Computed values

When an In atom (bonded to 6 O; 2.53 Å from the defect) at interstitial H (charge +1; as a hydroxyl; nearest metals In at 2.5 Å, In at 2.7 Å, In at 2.7 Å, Zn at 2.7 Å and Ga at 2.7 Å) in amorphous InGaZnO4 generated with a cooling rate of 3 K/ps is calculated with HSE06 on r²SCAN geometries (remark: such values missed their lab check, which had only other elements; a learned potential made the glass), the ¹¹⁵In quadrupole coupling C_Q (eQV_zz/h) is 216 MHz.